crystal  symmetry  theory  remark  energy of formation [eV/atom]
cubic Mg3CdO4  P-43m, #215  LDA  -  -2.46
trigonal MgRh2O6  P-31m, #162  PBEsol  -  -1.09
orthorhombic TaMo2VSi4  Pmm2, #25  PET-MAD-S 1.6 (machine-learned potential)  doubtful: it relaxed to a cell whose proportions differ from the given one's by over 8%  -0.21
monoclinic Ta2VCrCo2  C2/m, #12  optPBE-vdW  -  -0.19
Mg2CdZnSeS3  Cm  vdW-DF-C09  -  -1.11
Zr3WIn2C2  P3m1  PBEsol  -  -0.57
Ta2MoNi  P4/mmm  RPA@r²SCAN  -  -0.13
hexagonal Zr6GaGe  P-6m2, #187  PET-OMat-S (machine-learned potential)  -  -0.34